Computed values

At the r2SCAN+rVV10 level, a gain peak (mostly the Si-H stretch of SiH2 bonded to N and O) in the infrared difference spectrum (after less before, reacting groups only, field normal to the surface, 20 cm-1 line width) of the step O-SiMe3* + SiH2(NEt2)2 → O-SiH2(NEt2)* + SiMe3(NEt2) (earlier: SiMe3(NMe2) binds at O-H and loses NMe2 as HNMe2) on α-cristobalite SiO2(101) with 4.9 single silanols per nm² (1.6 nm² cell) (remark: such values missed their lab check in r2SCAN+rVV10; the product may have lower forms) shows a harmonic frequency ω of 2214 cm⁻¹.

At the r2SCAN+rVV10//rev-vdW-DF2 level, MoCl₅ adsorbed on Mo(321) with an B precoverage of 16.2 nm⁻² (1.11 nm² cell) (remark: the same calculation in rev-vdW-DF2 missed its lab check on clean surfaces; it may split as it lands; an adsorbed state may be short-lived; the search may have missed a lower arrangement of the layer; the clean surface was searched harder than the layer) shows an adsorption energy relative to that on the clean surface (positive = destabilized) of 3.35 eV.

According to HSE, a Sr substitutional on Al (Sr_Al) in wurtzite AlN (charge +2, spin 3/2, about Cs symmetry, nucleus: N with 4 Al at 1.85 to 1.91 Å, 2.78 Å from the atom with the most spin, mean of 2 alike) (remark: the ground state is unsure; the sign means little, as η is near 1) has an e²Qq/h (¹⁴N) of 0.11 MHz and a quadrupole asymmetry parameter of 0.99.

According to DLPNO-CCSD(T)/CBS//B3LYP-D4 plus ωB97M-V/SMD solvation, the aqueous-phase H₂O₂ oxidation of the Si(OH)₃-SiH₂OH cluster model of Si at its Si-Si bond (3 further explicit waters, etchant at 1 mol/L, multistep oxidation) (remark: this method missed its lab check; in ωB97M-V/SMD it lies below a neighboring minimum, so is no barrier from that side) has a Gibbs free energy of the second transition state (H transfer) relative to the separated reactants at 25 °C of 70.1 kJ/mol.

According to RPBE//rev-vdW-DF2, CH₃OH on CO-precovered Ru(0001) (9.8 CO/nm²) (1.02 nm² cell) (remark: the same calculation in rev-vdW-DF2 missed its lab check on clean surfaces) has an adsorption energy, with more negative values meaning stronger binding of 0.08 eV and an adsorption energy relative to that on the clean surface (positive = destabilized) of 0.20 eV.

At the ωB97X-D3(BJ) level, the gas-phase oxidative addition Rh(acac)(cod) + CH3OH → RhH(CH3O)(acac)(cod) (acac: acetylacetonate, cod: 1,5-cyclooctadiene) (remark: a species has a lower, rearranged form) shows an O···H distance for the cleaved bond in the product of 2.41 Å, an O–H Mayer bond order in the product (broken bond) of 0.02, a Rh-O distance in the product (new bond) of 1.97 Å, a Mayer bond order of the new Rh-O bond in the product of 0.72, a Rh-H distance in the product (new bond) of 1.51 Å and a Mayer bond order of the new Rh-H bond in the product of 0.86.

At the HISS + transition-state theory with a kT/h prefactor level, a regular Si-Si bond near the interface of SiO2 on Si0.5Ge0.5(001) strained to Si (1.6 Å into the Si0.5Ge0.5 from interface 1, total charge 0, reaction: Si-Si + NH3 → Si-NH2 + H-Si) (remark: one path at one site in one model; the bonds that change differ from those named; an end point may not be fully relaxed; the start differs between HSE06 and r2SCAN; not checked against measurements) shows a log10 of the ZPE-corrected forward rate constant in s⁻¹ at 125 °C of -20.3 and a log10 of the ZPE-corrected forward rate constant in s⁻¹ at 400 °C of -6.5.

According to LAK with a full core hole on r2SCAN geometries, an O atom (neighbours Zn at 1.97 Å (which has 4 O), In at 2.14 Å (5 O), Zn at 2.20 Å (4 O), In at 2.29 Å (6 O)) in amorphous 2:1:3 indium-gallium-zinc oxide (defect-free, quenched sample 4, 1 eV broadening, energy scale calibrated to ZnO's measured peak) (remark: such values missed their lab check; a learned potential made the glass) has an onset energy of the oxygen K-edge NEXAFS spectrum at the 0.25 Mb level of 531.11 eV, an O K-edge XAS centroid (528–548 eV) of 537.99 eV, an E_peak (O K-edge XAS, peak 1 of 4) of 533.0 eV, a hν at the 2nd of 4 O K-edge absorption maxima of 534.6 eV, an oxygen K-edge NEXAFS peak position (3rd peak out of 4) of 536.7 eV and an oxygen K-edge absorption peak energy (4th of 4 peaks) of 538.2 eV.

According to TASK on r2SCAN geometries, C-substituted GaAlAs₂ (P-4m2, 3.12% of Ga atoms replaced, dopant density 3.4×10²⁰ cm⁻³) (ordered alloy, periodic array of neutral dopants, at the undoped r2SCAN lattice, no spin-orbit coupling) (remark: not checked against measurements; the conduction band edge is ill-defined) has a shift of the lowest majority-spin component of the split CBM relative to the undoped CBM of -1.086 eV, a spectral weight carried by the lowest component of the split majority-spin conduction band edge of 11 %, a change in energy on doping of the second-lowest component of the split majority-spin conduction band edge of -0.057 eV, a spectral weight of the second-lowest CBM-derived level (majority spin) of 45 %, a majority-spin doping-induced shift of the third-lowest split conduction band edge level of 0.097 eV and a spectral weight of the third-lowest level into which the conduction band edge splits, majority spin of 26 %.

According to ωB97M-V//ωB97X-D3(BJ), gaseous Sb(NHMe)3 (name: tris(methylamido)antimony) (remark: not checked against measurements; the ion is at best metastable) has an EA (adiabatic) of -0.39 eV and an anion vertical electron detachment energy (VEDE) of 0.86 eV.

At the PBEsol on HSE06 geometries level, an Al substitutional on Si neighboring a vanadium substitutional on Si in 4H-CSi (4H polytype, charge -1, spin 1/2, on the hexagonal site of Si and the quasi-cubic site of Si, about Cs symmetry, nucleus: C with 3 Si at 1.86 to 1.88 Å and 1 V at 1.98 Å, 1.98 Å from the atom with the most spin) shows an A_iso(¹³C) of -14.5 MHz, a ¹³C anisotropic hyperfine parameter b (A∥ = a + 2b) of -0.99 MHz and a spin density integrated over the atom's Voronoi cell of 0.002 electrons.

At the r2SCAN with a full core hole level, an O atom (neighbours Ga at 1.87 Å (which has 5 O), In at 2.13 Å (6 O), In at 2.20 Å (6 O), In at 2.31 Å (6 O)) in amorphous In-Ga oxide (In:Ga = 1:1) (defect-free, quenched sample 7, 1 eV broadening, energy scale calibrated to ZnO's measured peak) (remark: such values missed their lab check; a learned potential made the glass) shows an onset energy of the oxygen K-edge NEXAFS spectrum at the 0.25 Mb level of 532.16 eV, an O K-edge XAS centroid (528–548 eV) of 538.80 eV, an E_peak (O K-edge XAS, peak 1 of 4) of 533.8 eV, a hν at the 2nd of 4 O K-edge absorption maxima of 536.2 eV, an oxygen K-edge NEXAFS peak position (3rd peak out of 4) of 537.9 eV and an oxygen K-edge absorption peak energy (4th of 4 peaks) of 540.1 eV.